PET-MAD-S 1.6 (machine-learned potential) run on Ba2SrCaSe3S (space group P1) finished: formation energy = -2.4 eV per atom
PBEsol run on CuAg3Ge2S6 (space group P1) finished: formation energy = -0.2 eV per atom
r2SCAN+SOC run on Pt7Ag5 (space group P2/m) (remark: doubtful: it includes the strain energy of another functional's geometry) finished: formation energy = 0.0 eV per atom
MACE-MPA-0 (machine-learned potential) run on Ru2Co7Cu7 (space group P3m1) finished: formation energy = 0.1 eV per atom
HSE06 run on Co2PtNi (space group I4/mmm) (remark: doubtful: it includes the strain energy of another functional's geometry) finished: formation energy = -0.3 eV per atom
vdW-DF3-opt2 run on Zr2InN (space group R-3m) (remark: doubtful: it includes the strain energy of another functional's geometry) finished: formation energy = -1.2 eV per atom
MS-B86bl run on Cd3Y3PtCu2 (space group P-62m) finished: formation energy = -0.5 eV per atom
PBEsol+D3 run on Mg2AgInSe4 (space group I-42m) (remark: doubtful: it includes the strain energy of another functional's geometry) finished: formation energy = -0.8 eV per atom